| Compound | Space group | Method | Total magnetic moment per atom [Bohr magnetons per atom] |
|---|---|---|---|
| K1 Na1 O4 Ti1 | C2/c | HSE06 hybrid DFT | 0.00 |